Computed values

(110) RuPtNi₂ surface in P4/mmm, #123, 11.2 Å film by HSE (remark: doubtful: it includes the strain energy of another functional's geometry) -> specific surface energy 2.54 J m⁻²